| Compound | Theory | Remark | Reaction energy with each species adsorbed separately [eV] |
|---|---|---|---|
| MoN* + * → Mo* + N* on Mo(110), with * a surface site | optB88-vdW//rev-vdW-DF2 | this method puts whole depositions too far uphill | 0.00 |